First-principles data

formula	space group	functional	result
Au6InMg	Amm2	r²SCAN	plasma frequency ω_p 7.06 eV; RMS Fermi velocity 10.8 ×10⁵ m/s; product of resistivity and mean free path 11.4 ×10⁻¹⁶ Ω m²; lowest Drude plasma frequency 6.59 eV; max. plasma freq. 7.91 eV; product of resistivity and electron mean free path along the most favourable axis 9.17 ×10⁻¹⁶ Ω m²
BaCa2CuMg	P4/mmm	r²SCAN	barium 5p occupation number per atom 6.0; mean energy of the filled barium 5p states measured from the Fermi level -14.56 eV; copper 3d occupation number per atom 9.9; mean energy of the filled copper 3d states measured from the Fermi level -3.18 eV
Fe6ZnP4	Amm2	r²SCAN	d(log moment)/d(log volume) 2.69; hydrostatic bulk modulus 119 GPa
S5Sc4Se	C2/m	r²SCAN	electron mass parallel to the b-axis 0.29 m_e; electron effective mass m_e* along the c direction 0.31 m_e